BiScSnO6 (space group P321) was studied in G0W0@r²SCAN, where its theoretical band gap by G0W0 equals 3.00 eV.

Within G0W0@r²SCAN, BiGaS3 (space group P-3m1) is found to have a theoretical band gap by G0W0 of 1.20 eV.

Within G0W0@r²SCAN, TiP2O7 (space group P-1) is found to have a theoretical band gap by G0W0 of 5.71 eV.

NaTl2Cd(PO4)3 (space group C2/c) was studied in G0W0@r²SCAN, where its theoretical band gap by G0W0 equals 4.18 eV.

CsLiBa2La4NF15 (space group Cmmm) was studied in G0W0@r²SCAN, where its theoretical band gap by G0W0 equals 5.72 eV.

Within G0W0@r²SCAN, Cs6Rb8Si4Te3F24 (space group R-3m) is found to have a theoretical band gap by G0W0 of 4.21 eV.

Bi2Mg4O9 (space group P-3c1) was studied in G0W0@r²SCAN, where its theoretical band gap by G0W0 equals 3.33 eV.

Within G0W0@r²SCAN, Pt4Br7F9 (space group P1) is found to have a theoretical band gap by G0W0 of 2.97 eV.

La2GaN3 (space group C2/c) was studied in G0W0@r²SCAN, where its theoretical band gap by G0W0 equals 2.67 eV.

RbLiO (space group P4/nmm) was studied in G0W0@r²SCAN, where its theoretical band gap by G0W0 equals 4.14 eV.

Within G0W0@r²SCAN, SrPr2Sc2O7 (space group Cmc2_1) (against: Si) (remark: 4f levels left out) is found to have a theoretical band gap by G0W0 of 6.38 eV.

Ta4Mo2Re2O23 (space group R32) was studied in G0W0@r²SCAN, where its theoretical band gap by G0W0 equals 2.92 eV.

Zn3GaS4Br (space group I-4) was studied in G0W0@r²SCAN, where its theoretical band gap by G0W0 equals 3.23 eV.

Ge7Se12Cl4 (space group P-4) was studied in G0W0@r²SCAN, where its theoretical band gap by G0W0 equals 3.20 eV.

Within G0W0@r²SCAN, Na2Sr3O4 (space group R-3m) is found to have a theoretical band gap by G0W0 of 5.57 eV.

Within G0W0@r²SCAN, Bi2CrV2WO14 (space group P-1) is found to have a theoretical band gap by G0W0 of 2.57 eV.

Ta2W2O11 (space group R-3m) was studied in G0W0@r²SCAN, where its theoretical band gap by G0W0 equals 4.82 eV.

Cs2Ba2SrO4 (space group R-3m) was studied in G0W0@r²SCAN, where its theoretical band gap by G0W0 equals 3.15 eV.

Ca3As2S6 (space group P-1) (against: CdTe) was studied in G0W0@r²SCAN, where its theoretical band gap by G0W0 equals 3.20 eV.

Within G0W0@r²SCAN, InSiAsO6 (space group P312) is found to have a theoretical band gap by G0W0 of 5.49 eV.

RbTa2SbO8 (space group P2/c) was studied in G0W0@r²SCAN, where its theoretical band gap by G0W0 equals 5.03 eV.

Ba6Ga2TeO12 (space group C2/m) was studied in G0W0@r²SCAN, where its theoretical band gap by G0W0 equals 4.63 eV.

Within G0W0@r²SCAN, LiAl2SbTe2 (space group I-4m2) is found to have a theoretical band gap by G0W0 of 2.48 eV.

BeCO3 (space group P4_122) was studied in G0W0@r²SCAN, where its theoretical band gap by G0W0 equals 10.19 eV.

ordered GeSe1.5S0.5 (space group I2_12_12_1) was studied in G0W0@r²SCAN, where its theoretical band gap by G0W0 equals 2.29 eV.

Within G0W0@r²SCAN, Mo3O8(NO3)2 (space group Imm2) is found to have a theoretical band gap by G0W0 of 3.25 eV.

Within G0W0@r²SCAN, Cs3Li2GeAsP2 (space group C222) is found to have a theoretical band gap by G0W0 of 1.48 eV.

Within G0W0@r²SCAN, NaTlAs4O12 (space group C2/m) is found to have a theoretical band gap by G0W0 of 3.68 eV.

La2YAlO6 (space group Cmc2_1) was studied in G0W0@r²SCAN, where its theoretical band gap by G0W0 equals 6.53 eV.

RbTaNb2O8 (space group Cmcm) was studied in G0W0@r²SCAN, where its theoretical band gap by G0W0 equals 4.70 eV.

Within G0W0@r²SCAN, CsTa(PO4)2 (space group P-3) is found to have a theoretical band gap by G0W0 of 6.75 eV.

Within G0W0@r²SCAN, K2Mo3S13 (space group P31m) is found to have a theoretical band gap by G0W0 of 2.78 eV.